We ran HSE06@PBE on a two-dimensional (2D) nanosheet of hafnium disulfide (HfS2) and found that its E_vac − E_VBM is 6.96 eV. When a two-dimensional (2D) nanosheet of InSbSiTe4 (constrained to the InSbGeTe4 lattice) is calculated with DFT-LDA (remark: doubtful), the E_vac − E_VBM is 4.77 eV. We ran GGA-PBEsol on a two-dimensional (2D) nanosheet of WMoS3Se (ε_yy = +2%, other strain components zero, y in-plane and ⊥ shortest lattice vector) (remark: doubtful) and found that its E_vac − E_VBM is 5.92 eV. We ran HSE12s on a two-dimensional (2D) nanosheet of ordered SnSe0.75Te0.25 (both in-plane lattice constants changed by +0.75%) and found that its E_vac − E_VBM is 4.73 eV. When a two-dimensional (2D) nanosheet of platinum dioxide (PtO2) (constrained to the SnO2 lattice) is calculated with GGA-PBEsol, the E_vac − E_VBM is 6.84 eV. We ran HSE06 hybrid DFT on a two-dimensional (2D) nanosheet of SnMoS4 (both in-plane lattice constants changed by +0.8%) and found that its E_vac − E_VBM is 6.12 eV. We ran r2SCAN meta-GGA on a two-dimensional (2D) nanosheet of ordered AlSe0.5S0.5 and found that its E_vac − E_VBM is 6.20 eV. When a two-dimensional (2D) nanosheet of B2NSb (both in-plane lattice constants changed by +1.5%) is calculated with LAK, the E_vac − E_VBM is 4.64 eV.